When trigonal CsCaLaCl₆ (space group P312, trigonal) is calculated with PET-MAD-S 1.6 (machine-learned potential), the shear modulus (Hill average) is 5.04 GPa, the Young's modulus (Hill average) is 13.19 GPa, the elastic constant C11 is 25.40 GPa, the elastic constant C12 is 15.06 GPa, the elastic constant C13 is 7.40 GPa and the elastic constant C33 is 10.16 GPa.
We ran PET-OMat-S+D3(BJ) (machine-learned potential) on orthorhombic YGaTe₃ (space group Cmc2₁, orthorhombic) and found that its shear modulus (Hill average) is 13.15 GPa, its Young's modulus (Hill average) is 33.72 GPa and its Poisson's ratio (Hill average) is 0.283.
When hexagonal LaSF (space group P-6m2, hexagonal) is calculated with PBEsol, the shear modulus (Hill average) is 43.95 GPa, the Young's modulus (Hill average) is 114.4 GPa, the elastic constant C11 is 191.8 GPa, the elastic constant C12 is 111.9 GPa and the elastic constant C13 is 33.78 GPa.
We ran SevenNet-0 (machine-learned potential) on orthorhombic Sc₃Ni₆Zn₂In (space group Immm, orthorhombic) and found that its shear modulus (Hill average) is 12.35 GPa, its Young's modulus (Hill average) is 35.83 GPa, its highest zone-centre vibration of the computed cell is 209.9 cm⁻¹, its Poisson's ratio (Hill average) is 0.450, its longitudinal speed of sound in a polycrystal is 4.393 km/s and its transverse speed of sound in a polycrystal is 1.323 km/s.
We ran PET-OMat-S (machine-learned potential) on tetragonal LuZrTi₄Co₆ (space group I4/mmm, tetragonal) and found that its shear modulus (Hill average) is 45.57 GPa, its Young's modulus (Hill average) is 123.6 GPa, its elastic constant C11 is 214.4 GPa, its elastic constant C12 is 113.0 GPa, its elastic constant C13 is 99.26 GPa and its elastic constant C33 is 242.6 GPa.
When orthorhombic Hg₃S₂Se (space group Pmn2₁, orthorhombic) is calculated with PBEsol, the shear modulus (Hill average) is 15.19 GPa, the Young's modulus (Hill average) is 41.84 GPa, the Poisson's ratio (Hill average) is 0.378, the longitudinal speed of sound in a polycrystal is 3.147 km/s, the transverse speed of sound in a polycrystal is 1.396 km/s and the elastic Debye temperature is 157.4 K.
We ran PET-OMat-S+D3(BJ) (machine-learned potential) on tetragonal BeHg₄Se₅ (space group I-4, tetragonal) and found that its shear modulus (Hill average) is 17.49 GPa, its Young's modulus (Hill average) is 47.23 GPa, its elastic constant C11 is 70.10 GPa, its elastic constant C12 is 39.86 GPa, its elastic constant C13 is 46.34 GPa and its elastic constant C33 is 68.05 GPa.
We ran PET-OMAD-S+D3(BJ) (machine-learned potential) on trigonal Al₄SeS₃Cl₄ (space group P3m1, trigonal) and found that its shear modulus (Hill average) is 15.11 GPa, its Young's modulus (Hill average) is 38.70 GPa, its elastic constant C11 is 83.65 GPa, its elastic constant C12 is 26.50 GPa, its elastic constant C13 is 8.29 GPa and its elastic constant C33 is 38.15 GPa.
When orthorhombic Ga₂AlAs₃ (space group C222, orthorhombic) is calculated with PET-MAD-S 1.6+D3(BJ) (machine-learned potential), the shear modulus (Hill average) is 40.48 GPa, the Young's modulus (Hill average) is 101.5 GPa, the Poisson's ratio (Hill average) is 0.254, the Vickers hardness (empirical estimate) is 6.113 GPa, the longitudinal speed of sound in a polycrystal is 5.047 km/s and the transverse speed of sound in a polycrystal is 2.900 km/s.
When monoclinic Y₂H₂TeSe₃ (space group Pm, monoclinic) is calculated with rVV10, the shear modulus (Hill average) is 12.69 GPa, the Young's modulus (Hill average) is 32.74 GPa, the highest zone-centre vibration of the computed cell is 2245 cm⁻¹, the energy of mixing from YHSe2 and YHTe2 in the P21/m structure is 26.26 meV/atom and the Poisson's ratio (Hill average) is 0.290.
We ran PET-OMat-S (machine-learned potential) on orthorhombic Hf₄Zr₂TiCrN₄ (space group Imm2, orthorhombic) and found that its shear modulus (Hill average) is 93.13 GPa, its Young's modulus (Hill average) is 239.5 GPa, its highest zone-centre vibration of the computed cell is 568.8 cm⁻¹, its Poisson's ratio (Hill average) is 0.286, its longitudinal speed of sound in a polycrystal is 5.571 km/s and its transverse speed of sound in a polycrystal is 3.052 km/s.
We ran PBEsol on orthorhombic SrCd₄Se₂S₃ (space group Immm, orthorhombic) and found that its shear modulus (Hill average) is 31.47 GPa, its Young's modulus (Hill average) is 81.95 GPa, its Poisson's ratio (Hill average) is 0.302, its longitudinal speed of sound in a polycrystal is 4.313 km/s and its transverse speed of sound in a polycrystal is 2.297 km/s.